Simulation summary

RPBE//r2SCAN+rVV10 predicts that the reaction Mg* + N2H4(g) → Mg(N2H4)* at a top Mg atom (originally bonded to 5 F) on MgF2(110) facet (1.58 nm² cell) (remark: not checked against measurements) has a reaction energy of the ligand's uptake of -1.22 eV.
r2SCAN with a full core hole predicts that an O atom (neighbours Ga at 1.81 Å (which has 4 O), Zn at 1.92 Å (5 O), Zn at 1.94 Å (4 O)) in amorphous In-Ga-Zn-O (In:Ga:Zn = 1:3:6) (defect-free, quenched sample 6, 1 eV broadening, energy scale calibrated to ZnO's measured peak) (remark: not checked against measurements; a learned potential made the glass) has an O K-edge XAS peak cross-section (1st of 3 peaks) of 1.09 Mb, an O K-edge absorption cross section at the 2nd of 3 peaks of 1.08 Mb and an O K-edge XANES intensity at the top of peak 3 of 3 (as a cross section) of 0.46 Mb.
optB88-vdW//rev-vdW-DF2 gives the reaction Hf(MeCp)2(CH3)* → Hf(MeCp)(CH3)* + (MeCp)* on Hf/N-terminated HfN(100) (remark: this method puts whole depositions too far uphill) an energy of reaction with all species adsorbed separately of -0.69 eV.
DD-r2SCAN gives S_O–B_Si in quartz (SiO2) (P3_221, trigonal) (in its lowest form at each charge) (remark: not checked against measurements) a (0/-) defect level above the top of the valence band of 5.37 eV, a pressure coefficient of ε(0/-1) − EV of -41 meV/GPa and a pressure coefficient of EC − ε(0/-1) of 170 meV/GPa.